First-principles data

compound  case  method  remark  ¹⁷O Fermi contact term [MHz]  principal ¹⁷O HFCC (smallest in magnitude) [MHz]  intermediate-magnitude ¹⁷O A-tensor principal component [MHz]  largest-magnitude principal component of the oxygen-17 hyperfine interaction [MHz]
amorphous Ga-Zn oxide (Ga:Zn = 2:1)  O atom (neighbours Ga at 1.86 Å (which has 4 O), Ga at 1.90 Å (4 O), Ga at 1.92 Å (2 O); 2.77 Å from the defect) at an O vacancy holding one H (charge 0; as H on metal; the missing O was bonded to 2 Ga and 1 Zn; nearest metals Zn at 1.7 Å, Ga at 2.1 Å, Ga at 2.5 Å, Ga at 3.0 Å and Ga at 3.2 Å)  LAK on r2SCAN geometries  not checked against measurements; a learned potential made the glass; it may ionize in a larger cell; this form is never the stable one in HSE06  -63.7  -54.7  -55.0  -81.4
a-InGaZnO4 cooled at a rate of 3 × 10¹² K/s  O atom (neighbours Zn at 2.04 Å (which has 4 O), In at 2.15 Å (5 O), In at 2.18 Å (5 O), In at 2.18 Å (3 O); 2.98 Å from the defect) at an O vacancy with one H 2.5 Å away (charge 0; as H on metal; the missing O was bonded to 3 In; the metals nearest to the vacant site are In at 2.1 Å, In at 2.1 Å, In at 2.2 Å, Zn at 2.9 Å and Ga at 3.5 Å)  r2SCAN  not checked against measurements; a learned potential made the glass; it may ionize in a larger cell; this form is never the stable one in HSE06  -75.1  -66.6  -67.4  -91.3
amorphous gallium zinc oxide with an atomic Ga:Zn ratio of 5:1  O atom (neighbours Ga at 1.83 Å (which has 4 O), Ga at 1.85 Å (3 O), Ga at 1.90 Å (5 O); 3.36 Å from the defect) at an O vacancy holding one H (charge 0; as H on metal; the missing O was bonded to 3 Ga; nearest metals Ga at 1.6 Å, Ga at 1.7 Å, Ga at 2.3 Å, Ga at 3.3 Å and Ga at 3.4 Å)  LAK on r2SCAN geometries  not checked against measurements; a learned potential made the glass; this form is never the stable one in HSE06  -66.0  -55.0  -55.2  -87.8
a-InGaZnO (In:Ga:Zn = 5:1:3)  O atom (neighbours Ga at 1.79 Å (which has 3 O), In at 2.04 Å (4 O), Zn at 2.09 Å (3 O); 1.66 Å from the defect) at an O vacancy holding one H (charge 0; as H on metal; the missing O was bonded to 1 Ga and 2 Zn; nearest metals Zn at 1.6 Å, Zn at 2.0 Å, Ga at 2.3 Å, In at 3.1 Å and Ga at 3.4 Å)  r2SCAN  not checked against measurements; a learned potential made the glass; it may ionize in a larger cell; this form is never the stable one in HSE06  -63.0  -49.4  -50.6  -89.1